Calculated properties

compound, space group, system, theory, remark, result
Be₂GeP₃SbSi, No. 1, -, DFT (r2SCAN), -, formation energy -0.24 eV/atom
Pb₃S₄Sn, No. 38, -, r2SCAN+rVV10, -, volume 25.3 Å³/atom
C₂GeSi, No. 187, +0.5% uniaxial strain along [1-100], revPBE0, -, theoretical smallest direct gap 3.107 eV
B₂Cr₃V, No. 42, +1.6% uniaxial strain along [001], HISS, without LO-TO splitting, highest zone-center phonon 734 cm-1
MgPt₂ScY, No. 119, +0.5% biaxial strain in the (001) plane, DFT (PBEsol), -, lowest optical phonon at the zone centre (negative if imaginary) 66.76 cm⁻¹
AlGaMgSe₃Te, No. 1, -, PET-OMAD-S+D3(BJ) (machine-learned potential), -, formation energy -0.71 eV/atom
Pd2In3, P-3m1, -2.4% biaxial strain in the (0001) plane, PET-OMat-S (machine-learned potential), without LO-TO splitting, highest zone-center phonon 171 cm-1
Al₃BiGaN₃, No. 156, -, DFT-LDA, -, volume 14.4 Å³/atom
BaNbO₆Sb, No. 8, -, r2SCAN+D3(BJ), -, highest zone-centre vibration of the computed cell 841.4 cm⁻¹; energy of mixing from BaNb2O6 and BaSb2O6 in the C2/m structure 22.29 meV/atom
InPdPtSc, No. 216, -3.6% biaxial strain in the (111) plane, DFT-LDA, -, density of states within about 0.2 eV of the Fermi level 0.468 states/eV per atom; mean Fermi velocity 6.625 10⁵ m/s
Al₄BaS₄Se₄Sr, No. 21, -, DFT (r2SCAN), -, volume 26.6 Å³/atom
Na2CuAg3Cl6, C2, -3.6% biaxial strain in the (100) plane, hybrid DFT (HSE06), -, theoretical band gap 2.70 eV